* gas-phase reaction GaMe3 + H2S → GaMe2(SH) + CH4: PBE0-D3(BJ) (remark: not checked against measurements) reaction enthalpy at 298 K -117.4 kJ mol⁻¹, reaction entropy at 298 K and 1 bar -8 J/(mol K)
* gaseous GaMe(NH2), name: amido(methyl)gallium: r2SCAN-D4//ωB97X-D3(BJ) (remark: not checked against measurements) VIE 7.59 eV, adiabatic ionization energy (AIE) 6.37 eV, electron affinity (vertical) 0.65 eV, adiabatic electron affinity (AEA) 1.07 eV, negative-ion vertical detachment energy 1.35 eV
* aqueous cleavage of the Si-C bond of Si(OH)3-C≡CH (a cluster model of a low-k film, as made or after a plasma) by HF, 3 further explicit waters, etchant at 1 mol/L, associative path: ωB97M-V/SMD//B3LYP-D4 (remark: this method missed its lab check; the change with temperature is unreliable) Gibbs free energy barrier at 80 °C (largest rise from the reactants or any preceding minimum) 91.3 kJ mol⁻¹, log10 k (Eyring, per bond, k in s⁻¹, 80 °C, 1 M etchant) -0.6
* OH-terminated amorphous SiO₂ (4.1 OH nm⁻²), reaction O-[C4H12NSi]* + Mo(NtBu)2(NMe2)2 → O-Mo(NtBu)2(NMe2)* + [C4H12NSi]NMe2 (Mo(NtBu)2(NMe2)2 = bis(tert-butylimido)bis(dimethylamido)molybdenum) at a full inhibitor layer of bis(dimethylamino)dimethylsilane (bound by SiMe2(NMe2)2 + H* → SiC4H12N* + C2H7N; 2.1 per nm²), less one molecule per cell,, 1.45 nm² cell, gas at 10 Pa: transition-state theory on optB88-vdW//r2SCAN+rVV10 (remark: not checked against measurements; one patch of a glass that a learned potential made; the reference layer relaxed to a lower form; the slab has a lower form; with estimated vibrations) log10 of net reaction events per site per second at 150 °C, disregarding competing reactions -13.7, log10 of net reaction events per site per second at 250 °C, disregarding competing reactions -12.6, log10 of net reaction events per site per second at 350 °C, disregarding competing reactions -11.9
* an extra Sb atom in organosilicate glass (SiCOH) with CH2 as a quarter of its bridges, mean over cells' lowest sites: r²SCAN (remark: not checked against measurements; the glass is a bond-switching model; inside a band) (+3/+2) defect level above the top of the valence band -0.74 eV, (+2/+1) defect level above the top of the valence band -0.21 eV
* disilicon dinitride oxide (Si₂N₂O) (Cmc2₁), substitutional iron impurity at the silicon site, charge +1, spin 3/2, about C1 symmetry, nucleus: N with 2 Si at 1.76 to 1.77 Å and 1 Fe at 1.79 Å, 1.79 Å from the atom with the most spin: r2SCAN on HSE06 geometries (remark: the ground state is unsure) ¹⁴N nuclear quadrupole coupling constant 2.33 MHz, atomic spin population (Voronoi partitioning) -0.008 electrons
* isolated bromine adatom on an unsupported 2H-MoS₂ monolayer: HSE06 thermodynamically stable charge state with the Fermi level at mid-gap 0.00 e, upper end of the range of stable charges 1 e, lowest stable charge state -1 e
* amorphous WO3 with 4.1 OH per nm² (a model of tungsten's native oxide), trimethoxy(propyl)silane adsorbed, 1.46 nm² cell: transition-state theory on rev-vdW-DF2//r2SCAN+rVV10 (remark: not checked against measurements; one patch of a glass that a learned potential made) Arrhenius desorption activation energy of the intact molecule at 250 °C 1.02 eV, log10 k_des (k_des in s⁻¹) for desorption of the intact molecule at 150 °C 7.7, log10 k_des (k_des in s⁻¹) for desorption of the intact molecule at 250 °C 10.0, log10 k_des (k_des in s⁻¹) for desorption of the intact molecule at 350 °C 11.6, log10 k_des (k_des in s⁻¹) for desorption of the intact molecule at 450 °C 12.7
* an extra W atom in amorphous Ta50C25N25, relaxed from the largest voids, mean over sites: PBEsol on r2SCAN geometries (remark: not checked against measurements; a learned potential made the glass; the glass settled further at some sites) solution energy referenced to bulk W 0.31 eV
* the reaction C2H2* + O* → CHC* + OH* on Cu(111): rev-vdW-DF2 carbon-hydrogen distance in the activated complex (bond being broken) 1.32 Å, TS H···O distance (bond formation) 1.34 Å, transition-state imaginary-mode wavenumber with immobile slab atoms, sign dropped 1471 cm-1, net QTAIM charge on the adsorbate in the transition state -1.31 e, ZPVE correction to the forward barrier height -0.16 eV
* ZB gallium(III) arsenide, vacancy-vacancy pair (v_{As}–v_{Ga}), in its lowest form at each charge: DD-r2SCAN (+1/0) defect level above the top of the valence band 0.12 eV, pressure coefficient of the (+1/0) transition level relative to the valence band maximum -19 meV/GPa, ∂(E_CBM − ε(+1/0))/∂P 133 meV/GPa
* MgO (Fm-3m), coherent twin boundary through the cations on (111): HSE06 on r2SCAN geometries (remark: not checked against measurements) fault energy per unit area 1107 mJ/m²
* a-MoO₃ surface (4.1 OH nm⁻²) representing the native oxide of molybdenum, reaction O-H* + MoO2Cl2 → O-MoO2Cl* + HCl at a full inhibitor layer of (dimethylamino)trimethylsilane (bound by SiMe3(NMe2) + H* → SiC3H9* + C2H7N; 2.7 per nm²), less one molecule per cell,, 1.46 nm² cell: rev-vdW-DF2//r2SCAN+rVV10 (remark: not checked against measurements; a structure isn't fully relaxed; one patch of a glass that a learned potential made) reaction energy to the fully separated products, referenced to the separated reactants 0.25 eV
* silicon-doped β-Ga₂O₃ (C2/m) at a doping level of 9.5×10²⁰ cm⁻³ (2.5% of the gallium sites), periodic array of neutral dopants, site beside 4 O, at the undoped r2SCAN lattice, no spin-orbit coupling: HSE06 on r2SCAN geometries (remark: this method missed its lab check) rigid-band optical effective mass of the undoped host along the a axis at the same electron density 0.424 m₀, optical effective mass along b of the undoped host in the rigid-band approximation at the same electron concentration 0.410 m₀, optical mass m*_opt normal to the ab plane (undoped host, rigid bands, same electron concentration) 0.405 m₀
* gaseous ZnMe(SiH3)⁻, doublet, anion of: methyl(silyl)zinc: ωB97X-D3(BJ) (remark: the ion is at best metastable) vibrational zero-point energy 1.561 eV
* SiH₃SiH₂ on O-precovered Mo(110) (8.0 O/nm²), 1.12 nm² cell: optB88-vdW//rev-vdW-DF2 (remark: the same calculation in rev-vdW-DF2 missed its lab check on clean surfaces; the layer rearranges into a higher form than its reference, and a lower one may exist; an adsorbate has partly split) energy of formation from SiH₄(g) and H₂(g) -1.65 eV, change in adsorption energy relative to the clean surface (positive = weaker binding) 0.45 eV
* PtLu (Pnma), r2SCAN structure, axes b < c < a: r2SCAN with spin–orbit coupling + Boltzmann transport with a constant mean free path (remark: the same calculation in r2SCAN missed its lab check; a component's sign depends on the scattering that is assumed) ordinary RH at 295 K (H ∥ a, low-field limit, negative if electron-like) -0.251 ×10⁻¹⁰ m³/C, ordinary RH (B ∥ b, B → 0, 295 K) -1.41 ×10⁻¹⁰ m³/C, 295 K low-field ordinary Hall coefficient (B along c, electrons negative, holes positive) 1.98 ×10⁻¹⁰ m³/C, directionally averaged low-field Hall coefficient R0 at T = 295 K 0.107 ×10⁻¹⁰ m³/C
* ring opening of Si(OH)₂O(SiH₂O)₂, a cluster model of strained SiO₂, by OH⁻ in aqueous solution at the Si–O bond of Si(OH)₂-O, 3 further explicit waters, etchant at 1 mol/L, an alternative to the lowest path found, associative path: r2SCAN-D4/SMD//B3LYP-D4 (remark: this method missed its lab check) Gibbs free energy barrier at 25 °C (largest rise from the reactants or any preceding minimum) 65.3 kJ mol⁻¹
* O vacancy with 2 La in place of Zr and Hf beside it near the interface of orthorhombic Hf0.5Zr0.5O2(100) on amorphous SiO2, 0.7 Å into the orthorhombic Hf0.5Zr0.5O2 from interface 1: HISS (remark: one site in one model; a hybrid's energy for a metal is a doubtful reference; not checked against measurements) passivation reaction energy (negative if exothermic) exchanging atoms with double hcp La, hcp Zr and hcp Hf (Fermi level at mid-gap of orthorhombic Hf0.5Zr0.5O2) 1.04 eV
* pair of neutral Ne and Sb atoms in vacuum, lowest electronic state found, positive if the Sb end is positive: scalar-relativistic r2SCAN dipole at 1.1 Å internuclear separation -3.87 D, dipole at 1.2 Å internuclear separation -3.81 D, dipole at 1.3 Å internuclear separation -3.68 D, dipole at 1.4 Å internuclear separation -3.48 D, dipole at 1.5 Å internuclear separation -3.23 D, dipole at 1.6 Å internuclear separation -2.93 D
* the gas-phase reaction Al(CH3CH(CH3)O)(CH3)2 + cyclo[OSiH2OSiH2OSiH2] → Al(OSiH2OSiH2OSiH2CH3)(CH3CH(CH3)O)(CH3), second reactant: a molecular model of a siloxane ring of three Si; surface modeled: silica: ωB97X-D3(BJ) S(TS) − S(separated reactants) at 298 K and 1 bar on the singlet spin surface -211.9 J/(mol K), change in zero-point energy on going from the free reactants to the singlet transition state 8.2 kJ mol⁻¹
* orthorhombic antipolar polymorph of HfO₂ with Pbca symmetry, clamped to the polar phase's (101) plane at -3% biaxial strain, in its own lowest orientation: HSE06 on r2SCAN+rVV10 geometries (remark: not checked against measurements) energy relative to the polar o-phase (Pca2_1) film -29.6 meV per formula unit
* zirconium trialuminide (Al₃Zr) (I4/mmm), site-exchange disorder, D023 structure, long-range order parameter 0.90, where 1 is ordered and 0 random: LDA on PBEsol geometries Fermi-level DOS per atom 0.33 states/(eV atom), E − E_perfect per atom 0.070 eV/atom
* tantalum metal (Ta) (Im3̄m), Mn solute: r²SCAN (remark: this method missed its lab check; this route is in doubt) equilibrium activation enthalpy of interstitial diffusion, with its most stable site as the zero of energy 3.14 eV
* zinc-blende silicon carbide, boron-hydrogen pair (B_{C}–Hᵢ), in its lowest form at each charge: HSE06 (remark: not checked against measurements) ΔEf (q = 0) at a hydrostatic volume change ΔV/V0 = -1.5% 137 meV, ΔEf (q = 0) at a hydrostatic volume change ΔV/V0 = +1.5% -135 meV, ΔEf at -2% biaxial strain in the (001) plane, lowest-energy defect orientation, q = 0 189 meV, ΔEf at +2% biaxial strain in the (001) plane, lowest-energy defect orientation, q = 0 -331 meV, change in defect formation energy at -1% strain under uniaxial stress along [110] for charge state 0, most favorable orientation 50 meV, change in defect formation energy at +1% strain under uniaxial stress along [110] for charge state 0, most favorable orientation -99 meV
* surface reaction SiH₃SiH₂SiH₂_ads → SiH₃SiH₂_ads + SiH₂_ads on Mo₅Si₃(110), Si termination: optB88-vdW//rev-vdW-DF2 (remark: the same calculation in rev-vdW-DF2 missed its lab check; a bond is so stretched that an adsorbate may be little more than its pieces) forward activation barrier from the adsorbed reactant 0.42 eV
* thermal ALD of IrSi on Si-terminated IrSi(011) (axes b < a < c) from Ir(acac)(CO)2, then Si2Cl6, then H2, doses: 10 Pa for 2 s then 100 Pa for 10 s then 100 Pa for 10 s, with 5 s purges, acac: acetylacetonate: a mean-field microkinetic model on RPBE//rev-vdW-DF2 (worse than guessing on published processes) (remark: this model missed its lab check; growth from the precursor alone may be false; the precursor already loosens a ligand as it lands; the model has no sink for the precursor's carbon, so any that stays limits growth; saturation is unsure, as dense layers rebuild the surface; self-limited growth, off the film's composition) net Ir growth per cycle at 300 °C 1.6 atoms/nm², net Si growth per cycle at 300 °C 0.00 atoms/nm², net Ir growth per cycle at 400 °C 5.3 atoms/nm², net Si growth per cycle at 400 °C 0.00 atoms/nm²
* amorphous oxide of In and Ga in the atomic ratio 3:1, In atom (bonded to 6 O; 3.46 Å from the defect) at interstitial H (charge -1; as a hydroxyl; nearest metals In at 2.6 Å, In at 2.6 Å, In at 3.2 Å, Ga at 3.2 Å and In at 3.3 Å): LAK on r2SCAN geometries (remark: such values missed their lab check, which had only other elements; a learned potential made the glass; it may ionize in a larger cell; metals trap two of the electrons, and in HSE06 such forms are almost never as stable as charge +1) C_Q (e²qQ/h) of ¹¹⁵In -194 MHz
* a-InGaZnO (In:Ga:Zn = 4:2:3), O atom (bonded to 3 In and 1 Zn; 3.63 Å from the defect) at an O vacancy holding one H (charge -1; as H on metal; the missing O was bonded to 2 In and 2 Ga; nearest metals In at 1.5 Å, Zn at 1.7 Å, In at 2.3 Å, Ga at 2.8 Å and Ga at 3.7 Å): HSE06 on r2SCAN geometries (remark: such values missed their lab check; a learned potential made the glass; metals trap two of the electrons, and in HSE06 such forms are almost never as stable as charge +1) ¹⁷O QCC (C_Q) 2.43 MHz
* surface formed by adsorbing HCl on bare GaN(101̄0) at an areal density of 2.0 nm⁻², 0.99 nm² cell: rev-vdW-DF2//r2SCAN+rVV10 change in the vacuum level from the unmodified surface, with potentials aligned deep in the slab 0.74 eV
* LaAlO₃ with the perovskite structure, (001) film at -2% biaxial strain, space group I4/mcm, pseudocubic axes a ≤ b: PBEsol on r2SCAN+rVV10 geometries (remark: not checked against measurements) average oxygen Born charge along a -2.42 e, bb component of the Born effective charge tensor averaged over O sites -2.42 e, mean O Born charge Z* parallel to the c axis -2.51 e
* O-vacancy defect in an a-In-Ga-O film composition of In:Ga = 1:1 (atomic), mean over 10 sites with 1 In + 2 Ga around the O site: HSE06 (remark: a learned potential made the glass; probably too shallow; leaves out levels buried in the valence band; some of its traps are shallow in r2SCAN, and may ionise in a larger cell) filled KS defect level referenced to the conduction-band minimum, charge 0 -1.65 eV